Computed values

Formula & Symmetry & Case & Theory & Strong optical absorption onset E_onset at 10 μm⁻¹ [eV] & Reflectance at 589 nm [%] & RI at 589 nm & k (589 nm) & RI at 193 nm & k (193 nm) \\
\hline
CuSiBiS & R3m, rhombohedral & - & TASK & 2.000 & 35.30 & 3.817 & 0.627 & 2.043 & 1.859 \\
layered hexagonal MgMoN2 & - & +1.5% shear strain between [11-20] and [0001] & DFT (PBEsol) & 2.135 & 39.81 & 4.379 & 0.409 & 2.487 & 2.063 \\